Simulation summary

When an O atom (bonded to 1 In and 3 Zn at 1.90 to 2.19 Å) in In-Ga-Zn oxide (amorphous, 5:1:3 metal atomic ratio) (quenched sample no. 6, free of defects) is calculated with DFT-r2SCAN (remark: such values missed their lab check; a learned potential made the glass), the nuclear quadrupole coupling constant C_Q of ¹⁷O is 0.76 MHz and the asymmetry parameter of the nuclear quadrupole interaction is 0.14.

We ran DFT-r2SCAN on an O atom (bonded to 4 In at 2.15 to 2.33 Å) in amorphous indium-zinc oxide (5:1 In:Zn) (quenched sample no. 7, free of defects) (remark: such values missed their lab check; a learned potential made the glass) and found that its nuclear quadrupole coupling constant C_Q of ¹⁷O is -1.99 MHz and its asymmetry parameter of the nuclear quadrupole interaction is 0.57.

When an O atom (bonded to 3 Ga; 3.19 Å from the defect) at an O vacancy holding one H (charge -1; as H on metal; the missing O was bonded to 1 In and 2 Ga; nearest metals Ga at 1.8 Å, In at 2.1 Å, Ga at 2.4 Å, In at 3.0 Å and Ga at 3.6 Å) in amorphous indium-gallium oxide (1:2 In:Ga) is calculated with DFT-r2SCAN (remark: such values missed their lab check; a learned potential made the glass; it may ionize in a larger cell; metals trap two of the electrons, and in HSE06 such forms are almost never as stable as charge +1), the nuclear quadrupole coupling constant C_Q of ¹⁷O is 6.03 MHz and the asymmetry parameter of the nuclear quadrupole interaction is 0.16.

When an O atom (bonded to 3 Ga at 1.85 to 1.90 Å) (the lower in coupling of 2 such) in amorphous gallium-zinc oxide (5:1 Ga:Zn) (quenched sample no. 3, free of defects) is calculated with DFT-r2SCAN (remark: such values missed their lab check; a learned potential made the glass), the nuclear quadrupole coupling constant C_Q of ¹⁷O is 5.04 MHz and the asymmetry parameter of the nuclear quadrupole interaction is 0.51.

We ran DFT-r2SCAN on an O atom (bonded to 2 Ga and 1 Zn; 2.87 Å from the defect) (the higher in coupling of 2 such) at an O vacancy holding one H (charge +1; as H on metal; the missing O was bonded to 1 Ga and 3 Zn; nearest metals Ga at 1.8 Å, Zn at 2.0 Å, Zn at 2.3 Å, Zn at 2.8 Å and Ga at 3.4 Å) in In-Ga-Zn oxide (amorphous, 1:3:6 metal atomic ratio) (remark: such values missed their lab check; a learned potential made the glass) and found that its nuclear quadrupole coupling constant C_Q of ¹⁷O is 5.08 MHz and its asymmetry parameter of the nuclear quadrupole interaction is 0.65.

We ran DFT-r2SCAN on an O atom (bonded to 3 In and 1 Zn; 2.57 Å from the defect) at an O vacancy (charge 0; the missing O was bonded to 1 In, 1 Ga and 2 Zn; nearest metals Ga at 1.6 Å, In at 1.6 Å, Zn at 2.7 Å, Zn at 2.9 Å and Ga at 3.1 Å) in In-Ga-Zn oxide (amorphous, 1:1:2 metal atomic ratio) (remark: such values missed their lab check; a learned potential made the glass) and found that its nuclear quadrupole coupling constant C_Q of ¹⁷O is -2.04 MHz and its asymmetry parameter of the nuclear quadrupole interaction is 0.81.

When an O atom (bonded to 3 In; 2.96 Å from the defect) at two interstitial H from a split H2 (charge 0; as one H on metal and a hydroxyl; the metals nearest to either H are In at 1.9 Å, In at 2.1 Å, In at 2.6 Å, In at 2.6 Å and In at 3.1 Å) in In$_2$O$_3$ in the amorphous phase is calculated with LAK on r2SCAN geometries (remark: such values missed their lab check; a learned potential made the glass; includes a lasting rearrangement of the glass; the sign means little, as η is near 1), the nuclear quadrupole coupling constant C_Q of ¹⁷O is -4.33 MHz.

When an O atom (bonded to 1 Ga and 3 Zn; 3.72 Å from the defect) at interstitial H (charge -1; as H on metal; nearest metals Ga at 1.6 Å, Zn at 1.8 Å, Ga at 3.0 Å, Ga at 3.1 Å and Ga at 3.2 Å) in amorphous gallium-zinc oxide (2:1 Ga:Zn) is calculated with DFT-r2SCAN (remark: such values missed their lab check; a learned potential made the glass; usually not the lowest form at this charge; includes a lasting rearrangement of the glass; the sign means little, as η is near 1), the nuclear quadrupole coupling constant C_Q of ¹⁷O is -3.24 MHz and the asymmetry parameter of the nuclear quadrupole interaction is 0.90.

We ran HSE06 on r2SCAN geometries on an O atom (bonded to 1 In and 2 Ga at 1.85 to 2.17 Å) in amorphous In-Ga oxide (In:Ga = 1:1) (defect-free, quenched sample 6) (remark: such values missed their lab check; a learned potential made the glass) and found that its nuclear quadrupole coupling constant C_Q of ¹⁷O is 4.05 MHz.

When an O atom (bonded to 1 In, 1 Ga and 1 Zn at 1.83 to 2.20 Å) in In-Ga-Zn oxide (amorphous, 1:3:2 metal atomic ratio) (quenched sample no. 8, free of defects) is calculated with HSE06 on r2SCAN geometries (remark: such values missed their lab check; a learned potential made the glass), the nuclear quadrupole coupling constant C_Q of ¹⁷O is 5.00 MHz.

We ran DFT-r2SCAN on an O atom (neighbours Zn at 1.96 Å (which has 4 O), In at 2.15 Å (5 O), In at 2.15 Å (4 O), Zn at 2.21 Å (5 O); 2.2 Å from the defect) at an O vacancy (charge +2; the missing O was bonded to 1 In and 3 Zn; nearest metals Zn at 2.0 Å, Zn at 2.1 Å, Zn at 2.5 Å, In at 2.8 Å and In at 2.9 Å) in amorphous indium-zinc oxide (1:2 In:Zn) (remark: such values missed their lab check; a learned potential made the glass; includes a lasting rearrangement of the glass) and found that its nuclear quadrupole coupling constant C_Q of ¹⁷O is 3.19 MHz and its asymmetry parameter of the nuclear quadrupole interaction is 0.55.

We ran DFT-r2SCAN on an O atom (bonded to 2 Ga and 1 Zn at 1.85 to 1.95 Å) (the lower in coupling of 2 such) in amorphous gallium-zinc oxide (1:1 Ga:Zn) (quenched sample no. 8, free of defects) (remark: such values missed their lab check; a learned potential made the glass) and found that its nuclear quadrupole coupling constant C_Q of ¹⁷O is 4.91 MHz and its asymmetry parameter of the nuclear quadrupole interaction is 0.54.

When an O atom (bonded to 2 In, 1 Ga and 1 Zn at 1.96 to 2.24 Å) in In-Ga-Zn oxide (amorphous, 2:3:1 metal atomic ratio) (quenched sample no. 4, free of defects) is calculated with DFT-r2SCAN (remark: such values missed their lab check; a learned potential made the glass), the nuclear quadrupole coupling constant C_Q of ¹⁷O is 3.08 MHz and the asymmetry parameter of the nuclear quadrupole interaction is 0.75.

We ran HSE06 on r2SCAN geometries on an O atom (bonded to 2 In and 1 Ga; 2.92 Å from the defect) at interstitial H (charge +1; as a hydroxyl; nearest metals In at 2.6 Å, In at 2.7 Å, In at 2.7 Å, Ga at 2.8 Å and In at 3.0 Å) in In-Ga-Zn oxide (amorphous, 3:2:1 metal atomic ratio) (remark: such values missed their lab check; a learned potential made the glass) and found that its nuclear quadrupole coupling constant C_Q of ¹⁷O is 5.55 MHz.

We ran DFT-r2SCAN on an O atom (bonded to 4 Zn; 3.81 Å from the defect) at interstitial H (charge -1; as a hydroxyl; nearest metals Ga at 2.4 Å, Zn at 2.4 Å, Zn at 2.8 Å, Zn at 3.0 Å and Zn at 3.1 Å) in amorphous gallium-zinc oxide (1:5 Ga:Zn) (remark: such values missed their lab check; a learned potential made the glass; metals trap two of the electrons, and in HSE06 such forms are almost never as stable as charge +1; includes a lasting rearrangement of the glass; the sign means little, as η is near 1) and found that its nuclear quadrupole coupling constant C_Q of ¹⁷O is 2.43 MHz and its asymmetry parameter of the nuclear quadrupole interaction is 0.94.

When an O atom (bonded to 2 In and 1 Ga at 1.84 to 2.06 Å) in amorphous In-Ga oxide (In:Ga = 1:5) (defect-free, quenched sample 4) is calculated with DFT-r2SCAN (remark: such values missed their lab check; a learned potential made the glass), the nuclear quadrupole coupling constant C_Q of ¹⁷O is 5.06 MHz and the asymmetry parameter of the nuclear quadrupole interaction is 0.28.

We ran HSE06 on r2SCAN geometries on an O atom (bonded to 1 In and 3 Zn; 3.29 Å from the defect) at an O vacancy holding one H (charge +1; as H on metal; the missing O was bonded to 1 In, 1 Ga and 2 Zn; nearest metals Zn at 1.8 Å, Zn at 1.9 Å, In at 2.2 Å, Ga at 2.3 Å and Zn at 3.4 Å) in amorphous In-Ga-Zn oxide (In:Ga:Zn = 2:1:3) (remark: such values missed their lab check; a learned potential made the glass) and found that its nuclear quadrupole coupling constant C_Q of ¹⁷O is -3.22 MHz.

When an O atom (bonded to 3 Ga; 3.57 Å from the defect) at interstitial H (charge -1; as a hydroxyl; nearest metals Ga at 2.4 Å, Ga at 2.5 Å, Ga at 2.8 Å, Ga at 3.0 Å and Ga at 3.0 Å) in Ga$_2$O$_3$ in the amorphous phase is calculated with DFT-r2SCAN (remark: such values missed their lab check; a learned potential made the glass; metals trap two of the electrons; includes a lasting rearrangement of the glass; the sign means little, as η is near 1), the nuclear quadrupole coupling constant C_Q of ¹⁷O is 4.65 MHz and the asymmetry parameter of the nuclear quadrupole interaction is 0.98.

We ran DFT-r2SCAN on an O atom (bonded to 1 In, 1 Ga and 1 Zn; 3.79 Å from the defect) at interstitial H (charge -1; as a hydroxyl; nearest metals Ga at 2.4 Å, Ga at 2.4 Å, Zn at 2.6 Å, Ga at 3.2 Å and Ga at 3.3 Å) in InGaZnO$_4$ quenched into the amorphous state at 3 K ps⁻¹ (remark: such values missed their lab check; a learned potential made the glass; it may ionize in a larger cell; metals trap two of the electrons, and in HSE06 such forms are almost never as stable as charge +1) and found that its nuclear quadrupole coupling constant C_Q of ¹⁷O is 4.98 MHz and its asymmetry parameter of the nuclear quadrupole interaction is 0.65.

We ran DFT-r2SCAN on an O atom (bonded to 1 In, 1 Ga and 1 Zn at 1.82 to 2.19 Å) in amorphous In-Ga-Zn oxide (In:Ga:Zn = 1:4:1) (defect-free, quenched sample 6) (remark: such values missed their lab check; a learned potential made the glass) and found that its nuclear quadrupole coupling constant C_Q of ¹⁷O is 4.20 MHz and its asymmetry parameter of the nuclear quadrupole interaction is 0.57.

We ran DFT-r2SCAN on an O atom (bonded to 2 In and 3 Zn; 3.96 Å from the defect) at an O vacancy (charge +2; the missing O was bonded to 2 In and 2 Zn; nearest metals In at 2.4 Å, In at 2.5 Å, Zn at 2.6 Å, Zn at 2.6 Å and Zn at 3.4 Å) in amorphous In-Zn oxide (In:Zn = 1:5) (remark: such values missed their lab check; a learned potential made the glass) and found that its nuclear quadrupole coupling constant C_Q of ¹⁷O is -1.03 MHz and its asymmetry parameter of the nuclear quadrupole interaction is 0.82.

We ran HSE06 on r2SCAN geometries on an O atom (bonded to 2 In and 1 Zn at 1.98 to 2.25 Å) in amorphous indium-zinc oxide (2:1 In:Zn) (quenched sample no. 7, free of defects) (remark: such values missed their lab check; a learned potential made the glass) and found that its nuclear quadrupole coupling constant C_Q of ¹⁷O is 3.94 MHz.

When an O atom (bonded to 3 Ga; 3.35 Å from the defect) at interstitial H (charge -1; as H on metal; nearest metals Zn at 1.6 Å, Ga at 1.8 Å, Ga at 2.6 Å, Ga at 3.2 Å and In at 3.2 Å) in amorphous In-Ga-Zn oxide (In:Ga:Zn = 1:2:1) is calculated with LAK on r2SCAN geometries (remark: such values missed their lab check; a learned potential made the glass; usually not the lowest form at this charge; includes a lasting rearrangement of the glass), the nuclear quadrupole coupling constant C_Q of ¹⁷O is 4.27 MHz.

We ran HSE06 on r2SCAN geometries on an O atom (bonded to 1 Ga and 3 Zn; 2.86 Å from the defect) at an O vacancy (charge 0; the missing O was bonded to 1 Ga and 2 Zn; nearest metals Zn at 1.6 Å, Zn at 1.6 Å, Ga at 1.6 Å, Zn at 3.3 Å and Zn at 3.4 Å) in amorphous gallium-zinc oxide (1:2 Ga:Zn) (remark: such values missed their lab check; a learned potential made the glass) and found that its nuclear quadrupole coupling constant C_Q of ¹⁷O is -3.06 MHz.

When an O atom (bonded to 1 In and 3 Zn; 3.08 Å from the defect) at an O vacancy (charge 0; the missing O was bonded to 1 In and 3 Zn; nearest metals Zn at 1.5 Å, Zn at 1.5 Å, In at 2.1 Å, Zn at 2.5 Å and Zn at 3.0 Å) in amorphous In-Zn oxide (In:Zn = 1:3) is calculated with HSE06 on r2SCAN geometries (remark: such values missed their lab check; a learned potential made the glass; it may ionize in a larger cell), the nuclear quadrupole coupling constant C_Q of ¹⁷O is 4.43 MHz.

We ran HSE06 on r2SCAN geometries on an O atom (bonded to 3 In; to 3 In and 1 Ga without the defect; 3.16 Å from the defect) at an O vacancy holding one H (charge -1; as H on metal; the missing O was bonded to 1 In and 2 Ga; nearest metals Ga at 1.7 Å, Ga at 1.9 Å, In at 1.9 Å, In at 3.2 Å and In at 3.3 Å) in amorphous indium-gallium oxide (2:1 In:Ga) (remark: such values missed their lab check; a learned potential made the glass; it may ionize in a larger cell; metals trap two of the electrons, and in HSE06 such forms are almost never as stable as charge +1) and found that its nuclear quadrupole coupling constant C_Q of ¹⁷O is 3.97 MHz.

When an O atom (bonded to 2 In and 2 Zn at 1.96 to 2.18 Å) in amorphous indium-zinc oxide (1:1 In:Zn) (quenched sample no. 6, free of defects) is calculated with HSE06 on r2SCAN geometries (remark: such values missed their lab check; a learned potential made the glass), the nuclear quadrupole coupling constant C_Q of ¹⁷O is 2.05 MHz.

When an O atom (bonded to 1 In, 1 Ga and 1 Zn at 1.86 to 2.03 Å) in In-Ga-Zn oxide (amorphous, 1:1:4 metal atomic ratio) (quenched sample no. 5, free of defects) is calculated with HSE06 on r2SCAN geometries (remark: such values missed their lab check; a learned potential made the glass), the nuclear quadrupole coupling constant C_Q of ¹⁷O is 4.76 MHz.

When an O atom (bonded to 3 In; 3.35 Å from the defect) at interstitial H (charge +1; as a hydroxyl; nearest metals In at 2.5 Å, Ga at 2.6 Å, Zn at 2.6 Å, In at 2.6 Å and In at 2.7 Å) in amorphous In-Ga-Zn oxide (In:Ga:Zn = 3:1:1) is calculated with DFT-r2SCAN (remark: such values missed their lab check; a learned potential made the glass), the nuclear quadrupole coupling constant C_Q of ¹⁷O is 4.39 MHz and the asymmetry parameter of the nuclear quadrupole interaction is 0.76.

We ran DFT-r2SCAN on an O atom (bonded to 1 In, 2 Ga and 1 Zn at 1.92 to 2.29 Å) in In-Ga-Zn oxide (amorphous, 2:1:1 metal atomic ratio) (quenched sample no. 8, free of defects) (remark: such values missed their lab check; a learned potential made the glass) and found that its nuclear quadrupole coupling constant C_Q of ¹⁷O is 1.49 MHz and its asymmetry parameter of the nuclear quadrupole interaction is 0.87.